DFT results

When orthorhombic tungsten monophosphide is calculated with r²SCAN-L, the DOS within ~0.2 eV of EF is 0.422 states/eV per atom.
We ran SCAN on MgCu2Al3 [P4/mmm] and found that its DOS within ~0.2 eV of EF is 0.282 states/eV per atom.
We ran HSE on tetragonal C1 O1 Ta2 [P4/mmm] (on the lattice of Zr2CO) and found that its DOS within ~0.2 eV of EF is 0.436 states/eV per atom and its avg. Fermi velocity vF is 6.785 10⁵ m/s.
When CaZn2WAs4 [I-42m] is calculated with LDA, the DOS within ~0.2 eV of EF is 0.117 states/eV per atom.
When hexagonal Cu4 Ga2 Zr3 [P-62m] is calculated with r²SCAN+D3(BJ), the DOS within ~0.2 eV of EF is 0.533 states/eV per atom.
We ran GGA-PBEsol on cubic Ba2 Sb1 [Fm-3m] (on the lattice of Ba2As) and found that its DOS within ~0.2 eV of EF is 0.878 states/eV per atom, its avg. Fermi velocity vF is 3.148 10⁵ m/s, its direction-averaged ωp is 2.622 eV and its orientation-averaged ρλ product is 25.86 10⁻¹⁶ Ω m².
We ran LDA (VWN) on trigonal Hf1 Mo1 S3 Te1 [P3m1] and found that its DOS within ~0.2 eV of EF is 0.602 states/eV per atom.
When hcp platinum is calculated with LDA (remark: doubtful), the DOS within ~0.2 eV of EF is 1.803 states/eV per atom.
When ZrSi2-type hafnium digermanide is calculated with LDA, the DOS within ~0.2 eV of EF is 0.281 states/eV per atom.
We ran HSE on rhombohedral Ge1 Y2 [R-3m] and found that its DOS within ~0.2 eV of EF is 0.504 states/eV per atom and its avg. Fermi velocity vF is 3.461 10⁵ m/s.
When trigonal Mn6 N1 [P-31m] is calculated with HSE, the DOS within ~0.2 eV of EF is 0.623 states/eV per atom.
When hexagonal Ba2 Pb1 Si1 Zn2 [P-6m2] is calculated with GGA-PBEsol, the DOS within ~0.2 eV of EF is 0.367 states/eV per atom.